Calculated properties

- CsAuSeS (Pmc21), 2 + 2 superlattice: HSE06 mean distance from Se to its 2 nearest neighbours 2.466 Å